When the elementary step HCOOH* + F* → HCOO* + HF* on Mo(111) is calculated with RPBE//rev-vdW-DF2 (remark: not checked against measurements), the reaction energy at infinite separation of the adsorbed species is 0.47 eV. We ran rev-vdW-DF2//r²SCAN+rVV10 on the reaction Hf(NMe2)4 → C8H23HfN4* + H* (by C-H scission; Hf(NMe2)4 = tetrakis(dimethylamido)hafnium) at a full inhibitor layer of methoxytrimethylsilane (bound by SiMe3(OMe) → SiC4H11O* + ½ H2; 2.5 per nm²), less one molecule per cell, on clean Ru(0001) (slab cell with a surface area of 1.57 nm²) (remark: not checked against measurements; no path to this product was searched; the inhibitors move aside, over an unknown barrier) and found that its final-state energy with products adsorbed, relative to reactants at infinite separation is -1.39 eV. We ran rev-vdW-DF2 on CH3C(N)NC(CH2)CH2(a) → CH2C(CH2)N(a) + CH3CN(a) on the copper (111) surface (remark: not checked against measurements) and found that its reaction energy at infinite separation of the adsorbed species is 1.04 eV. When the reaction O-[C3H9Si]* + HfI4 → O-HfI3* + [C3H9Si]I at a full inhibitor layer of (dimethylamino)trimethylsilane (bound by SiMe3(NMe2) + H* → SiC3H9* + C2H7N; 2.8 per nm²), less one molecule per cell, on amorphous SiO2 with 4.1 OH per nm² (1.45 nm² cell) is calculated with ωB97M-V//r²SCAN+rVV10 (remark: not checked against measurements; one patch of a glass that a learned potential made; the slab has a lower form), the final-state energy with products adsorbed, relative to reactants at infinite separation is -0.54 eV and the E(separated products) − E(separated reactants) is -0.53 eV. When the reaction [CH3S]* + Ru(tmm)(CO)3 → [CH3S]Ru(tmm)(CO)2* + CO (Ru(tmm)(CO)3 = tricarbonyl(trimethylenemethane)ruthenium) at a full inhibitor layer of methanethiol (bound by MeSH → CH3S* + ½ H2; 6.2 per nm²) on bare TiN(100) (1.78 nm² cell) is calculated with optB88-vdW//r²SCAN+rVV10 (remark: not checked against measurements; its electronic state is in doubt), the final-state energy with products adsorbed, relative to reactants at infinite separation is 0.95 eV. When AlH3Cl* → AlH3* + Cl* on Al/Rh-terminated RhAl(110) is calculated with r²SCAN+rVV10//rev-vdW-DF2 (remark: this method puts whole depositions too far uphill), the reaction energy at infinite separation of the adsorbed species is 0.14 eV. We ran r²SCAN+rVV10 on the reaction Al-O + H2O → Al-OH + H-O of one molecule with one Al-O bond in Al3O3N with an amorphous structure (single site selected for low ETS, d(Al–O) = 1.74 Å, attacked Al bonded to 3 O + 1 N, leaving O to 3 Al, ∠Al–O–Al = 117° and 126° from this bond) (remark: this method missed its lab check on reaction energies; a learned potential made the glass; other bonds change too; the search is unsure in glasses with a metal; the attacked bond doesn't fully break) and found that its energy change on reaction, starting from the free gas and the gas-free glass (negative when favoured) is 0.05 eV. When the reaction N-H* + N-AlMe2* → (N)2AlMe* + CH4 (later ligand exchange; following N-H* + AlMe3 → N-AlMe2* + CH4; the grafted Al is bonded to one N and one NH2 of the surface) on NH2/H-terminated AlN(10-10), with one NH2 per surface Al and one H per surface N (lateral cell area of 0.93 nm²) is calculated with r²SCAN+rVV10 (remark: not checked against measurements), the reaction energy ΔEr to the isolated products is 0.71 eV, the energy of reaction to the separated products, best of the sites examined is 0.33 eV, the pre-desorption reaction energy (to adsorbed products) is 0.58 eV and the product desorption energy is 0.13 eV. We ran r²SCAN+rVV10//rev-vdW-DF2 on the reaction Al(CH3CH(CH2)CH3)(N(CH3)2)* → Al(CH3CH(CH2)CH3)* + N(CH3)2* on Al-terminated Al3Ti(110) (remark: this method puts whole depositions too far uphill) and found that its reaction energy at infinite separation of the adsorbed species is 0.25 eV. We ran RPBE//rev-vdW-DF2 on the reaction cyclo[CH(O)CHCHCHCHCH]* → CHCHCHCHCHCHO* on Rh(111) (remark: not checked against measurements) and found that its reaction energy at infinite separation of the adsorbed species is 0.05 eV. When the reaction MoO(OH)* → MoO* + OH* on Mo/Si-terminated tetragonal MoSi2(110) is calculated with optB88-vdW//rev-vdW-DF2 (remark: this method puts whole depositions too far uphill), the reaction energy at infinite separation of the adsorbed species is 1.20 eV. When the reaction O-H* + O-Hf(NMe2)3* → (O)2Hf(NMe2)2* + HNMe2 (later ligand exchange; following O-H* + Hf(NMe2)4 → O-Hf(NMe2)3* + HNMe2; the grafted Hf is bonded to two O of the surface) on hydroxylated monoclinic HfO2(-111) with 2.3 terminal and 2.3 bridging OH/nm² (lateral cell area of 1.31 nm²) is calculated with ωB97M-V//r²SCAN+rVV10 (remark: not checked against measurements), the reaction energy ΔEr to the isolated products is 1.97 eV, the energy of reaction to the separated products, best of the sites examined is 1.21 eV, the pre-desorption reaction energy (to adsorbed products) is 0.71 eV and the product desorption energy is 1.26 eV.